Calculated properties

HSE06-D3(BJ)//r²SCAN+rVV10 run on InF3(01-12), ligand transfer F* + AlH(CH3)2 → H* + AlF(CH3)2, which hands H to a top In atom (originally bonded to 6 F), 1.17 nm² cell (remark: not checked against measurements) finished: initial-state adsorption energy E_ads (negative values indicate binding) = -2.47 eV, overall reaction energy, separated reactants to separated products = -0.74 eV, reaction energy before product desorption, relative to the separated reactants = -2.56 eV, energy change on desorption of the gaseous product = 1.82 eV
DFT-HSE06 run on rock salt MgO, B–B defect pair (B(Mg)–B(Mg)), charge +1, spin 1/2, about C2 symmetry, nucleus: O with 6 Mg at 2.08 to 2.20 Å, 2.79 Å from the atom with the most spin, mean of 2 alike (remark: this charge is never the stable one) finished: smallest-magnitude principal value of the ¹⁷O hyperfine tensor = -1.54 MHz, principal component of A(¹⁷O) with the second-largest magnitude = -1.55 MHz, largest-magnitude principal value of the ¹⁷O hyperfine tensor = -2.58 MHz, core-polarization contribution to the ¹⁷O isotropic hyperfine coupling constant = 0.02 MHz